Computed values

HfO2 (monoclinic, P21/c) (lattice-matched to the polar phase's (111) plane under +3% biaxial strain, in its own preferred orientation by energy) was studied in r2SCAN+rVV10, where its effective coordination number of Hf equals 6.7, its mean bond length of Hf equals 2.129 Å, its effective coordination number of O equals 3.4 and its mean bond length of O equals 2.127 Å.